Simulation summary

[HSE06] Sc3Se2S in Immm (remark: doubtful: it includes the strain energy of another functional's geometry): formation enthalpy = -1.9 eV atom⁻¹